{"compound": "hexagonal CaPd6Sn", "space_group": "P-6m2, hexagonal", "method": "r2SCAN meta-GGA", "DOS at E_F with SOC [per eV per atom]": 0.27}
{"compound": "AuTlSb", "space_group": "Pna21", "method": "r2SCAN+rVV10", "DOS at E_F with SOC [per eV per atom]": 0.18}
{"compound": "tetragonal Y5CuAu4", "space_group": "P4/mmm, tetragonal", "method": "r2SCAN meta-GGA", "DOS at E_F with SOC [per eV per atom]": 0.47}
{"compound": "tetragonal Sr2Rh4GaSn3", "space_group": "P-4m2, tetragonal", "method": "r2SCAN meta-GGA", "DOS at E_F with SOC [per eV per atom]": 0.49}
{"compound": "monoclinic K2CdTl3", "space_group": "Cm, monoclinic", "method": "r2SCAN meta-GGA", "DOS at E_F with SOC [per eV per atom]": 0.37}
{"compound": "monoclinic LaAuSb", "space_group": "Cm, monoclinic", "method": "r2SCAN+rVV10", "DOS at E_F with SOC [per eV per atom]": 0.40}
{"compound": "La5SbSe4", "space_group": "Immm", "method": "r2SCAN+rVV10", "DOS at E_F with SOC [per eV per atom]": 0.56}
{"compound": "trigonal SrIn2Sn2", "space_group": "P-3m1, trigonal", "method": "r2SCAN meta-GGA", "DOS at E_F with SOC [per eV per atom]": 0.19}
{"compound": "orthorhombic VWPt2", "space_group": "Cmmm, orthorhombic", "method": "r2SCAN meta-GGA", "DOS at E_F with SOC [per eV per atom]": 0.56, "cohesion energy calculated with SO coupling [eV/atom]": 6.04}
{"compound": "cubic TaVRuAl", "space_group": "F-43m, cubic", "method": "r2SCAN meta-GGA", "DOS at E_F with SOC [per eV per atom]": 0.05, "cohesion energy calculated with SO coupling [eV/atom]": 6.02}
{"compound": "monoclinic Au2Zn5", "space_group": "C2/c, monoclinic", "method": "r2SCAN meta-GGA", "DOS at E_F with SOC [per eV per atom]": 0.29}
{"compound": "orthorhombic Ti2TaMn2", "space_group": "Cmcm, orthorhombic", "method": "r2SCAN meta-GGA", "DOS at E_F with SOC [per eV per atom]": 0.55, "cohesion energy calculated with SO coupling [eV/atom]": 4.74}
{"compound": "orthorhombic Cr2IrB2", "space_group": "Immm, orthorhombic", "method": "r2SCAN meta-GGA", "DOS at E_F with SOC [per eV per atom]": 0.48, "cohesion energy calculated with SO coupling [eV/atom]": 5.42}
{"compound": "triclinic VRu2Ir", "space_group": "P1, triclinic", "method": "r2SCAN meta-GGA", "DOS at E_F with SOC [per eV per atom]": 0.74, "cohesion energy calculated with SO coupling [eV/atom]": 6.09}
{"compound": "monoclinic PtIn2", "space_group": "C2/m, monoclinic", "method": "r2SCAN meta-GGA", "DOS at E_F with SOC [per eV per atom]": 0.33}
{"compound": "monoclinic Ti7Bi3", "space_group": "C2/m, monoclinic", "method": "r2SCAN meta-GGA", "DOS at E_F with SOC [per eV per atom]": 0.71}
{"compound": "cubic TiIrPdCu", "space_group": "F-43m, cubic", "method": "r2SCAN meta-GGA", "DOS at E_F with SOC [per eV per atom]": 0.27}
{"compound": "tetragonal LaBiPuO2", "space_group": "I4mm, tetragonal", "method": "r2SCAN meta-GGA", "DOS at E_F with SOC [per eV per atom]": 0.29}
{"compound": "monoclinic NiPt2Cu2", "space_group": "C2/m, monoclinic", "method": "r2SCAN meta-GGA", "DOS at E_F with SOC [per eV per atom]": 0.62, "cohesion energy calculated with SO coupling [eV/atom]": 4.63}
{"compound": "monoclinic Na2Pa2PuSe6", "space_group": "C2/m, monoclinic", "method": "r2SCAN+rVV10", "DOS at E_F with SOC [per eV per atom]": 0.53}
{"compound": "orthorhombic NiPaU2S5", "space_group": "Cmc21, orthorhombic", "method": "r2SCAN meta-GGA", "DOS at E_F with SOC [per eV per atom]": 0.39}
{"compound": "orthorhombic Ta3Ru2Pt", "space_group": "Cmmm, orthorhombic", "method": "r2SCAN meta-GGA", "DOS at E_F with SOC [per eV per atom]": 0.80, "cohesion energy calculated with SO coupling [eV/atom]": 7.07}
{"compound": "hexagonal Zr6PtBi2", "space_group": "P-62m, hexagonal", "method": "r2SCAN meta-GGA", "DOS at E_F with SOC [per eV per atom]": 0.64}
{"compound": "tetragonal La2PdPt3As4", "space_group": "P-4m2, tetragonal", "method": "r2SCAN meta-GGA", "DOS at E_F with SOC [per eV per atom]": 0.27}